First-principles data

## wurtzite GaN [P63mc], K on Ga's site, charge 0, spin 1, about Cs symmetry, nucleus: N with 3 Ga at 1.94 to 1.96 Å and 1 K at 2.35 Å, with the most spin, mean of 2 alike
DD-PBE0 on HSE06 geometries results
isotropic ¹⁴N hyperfine coupling a: 14.1 MHz
axial ¹⁴N hyperfine coupling b (A∥ = a + 2b): 19.2 MHz
quadrupole coupling eQVzz/h of ¹⁴N: 3.83 MHz
net spin on the atom (in its Voronoi cell): 0.805 electrons